Simulation summary

* PbB<sub>2</sub>SnO<sub>6</sub> [R-3], +1% [0001] uniaxial strain: DFT (r2SCAN) lowest zone-center optical phonon frequency (negative if imaginary) 82.15 cm-1, orientationally averaged electronic relative permittivity ε<sub>r</sub>,∞ 3.690, isotropically averaged refractive index n(λ → ∞) 1.921, birefringence (n<sub>e</sub> − n<sub>o</sub>) -0.080
* Ti<sub>3</sub>W<sub>5</sub> [Im-3m]: DFT (PBEsol) average volume per atom 15 A^3/atom
* Ti<sub>2</sub>Se [P4/nmm]: DFT (r2SCAN) ρ<sub>ab</sub> (phonon-limited, 300 K) 33.20 micro-ohm cm, ρ<sub>c</sub> (phonon-limited, 300 K) 463.5 micro-ohm cm, e-ph coupling constant 0.298, electron mean free path λ (300 K) 6.106 nm
* GdSnN [P4/nmm], at 1 GPa: DFT (PBEsol) volumetric change -1.999 %
* AgGaCl<sub>3</sub>Br [P1], -2% [100] uniaxial strain: HSE06+BSE E<sub>b</sub>^exc of the direct-exciton ground state 1.203 eV, lowest optically allowed excitonic transition energy 3.511 eV, BSE refractive index at 589 nm 1.868
* AgPd [P4/nmm], (2,2) superlattice: DFT (r2SCAN) average volume per atom 16 A^3/atom
* ordered Cd<sub>0.25</sub>Hg<sub>0.75</sub>S [P-43m]: PET-MAD-S 1.6 (machine-learned potential) enthalpy of formation -0.4 eV atom⁻¹
* LiCuHgSnS4 [I-4]: DFT (PBEsol) Debye temperature (elastic) 239.7 K
* Ba2SiS4 [P21/m]: DFT (r2SCAN) (remark: doubtful) direction-averaged hole mass m<sub>h</sub> (harmonic mean) 0.792 m0
* Sr3Al2As4 [C2/c], at 1.5 GPa: hybrid DFT (HSE06) calculated lowest direct bandgap 1.746 eV
* AuNO<sub>2</sub>F<sub>6</sub> [P2/m]: TASK (remark: doubtful) electron effective mass 3.11 m0
* ZrTeS<sub>4</sub> [P2/m], sheared by +5.4% between the [100] and [010] axes: PET-OMat-S+D3(BJ) (machine-learned potential) lowest zone-center optical phonon frequency (negative if imaginary) 49.70 cm-1
* YAgS2 [P-3m1]: hybrid DFT (HSE06) calculated lowest direct bandgap 2.697 eV, direction-averaged hole mass m<sub>h</sub> (harmonic mean) 0.422 m0, c<sub>11</sub> 117.2 GPa, c<sub>12</sub> 45.80 GPa, c<sub>13</sub> 33.63 GPa, c<sub>33</sub> 109.6 GPa
* Sc4As3N [Pm-3m]: DFT (LDA) (remark: doubtful: it includes the strain energy of another functional's geometry) mixing enthalpy with respect to Fm-3m ScN and Fm-3m ScAs 364.7 meV atom⁻¹
* SrCaSF2 [P4/mmm], 2 + 2 superlattice: r²SCAN+D4 static dielectric constant 17
* CdSnGeO<sub>5</sub> [C2/c]: r²SCAN+D3(BJ) electron effective mass 0.27 m0